Calculated properties

Q: What does r²SCAN+rVV10 give for the band of the wag of NH2 bonded to N and Ru (one mode per cell) at the reacting site after the step N2H4 → NHNH2* + H* (N2H4 dissociates at a bond to H) on clean (0001) surface of ruthenium (slab model with a cell area of 1.0 nm²) (remark: not checked against measurements; the product may have lower forms)?
A: The infrared intensity (per cell, field normal to the surface) is 22 km/mol.

Task: estimate the LAK on r²SCAN geometries result for an In atom (bonded to 5 O; 3.64 Å from the defect) at an O vacancy holding two H (charge +2; as one H on metal and a hydroxyl; the missing O was bonded to 1 In, 1 Ga and 1 Zn; nearest metals Ga at 1.6 Å, Zn at 2.0 Å, Zn at 3.0 Å, In at 3.0 Å and In at 3.6 Å) in a-InGaZnO4 at a low density of 5.24 g/cm³ (remark: such values missed their lab check, which had only other elements; a learned potential made the glass).
Answer: quadrupole coupling C_Q of ¹¹⁵In 247 MHz

Q: What does r²SCAN+rVV10 give for InMe3 on the adsorbate-free Mo(110) surface (adsorbed as the whole molecule, 0.89 per square nanometre) (remark: partly dissociated, with a bond stretched by over 18%; at best metastable, as a reacted form is lower in r2SCAN+rVV10)?
A: The deformation energy of the surface is 0.29 eV, the deformation energy of the adsorbate is 1.94 eV, the interaction energy of the deformed adsorbate and surface is -4.33 eV and the nonlocal dispersion term of the adsorption energy is -0.55 eV.

Q: What does r²SCAN give for interstitial hydrogen diffusion in silver (Ag) (path: the lowest for long-range travel)?
A: The migration barrier is 0.16 eV.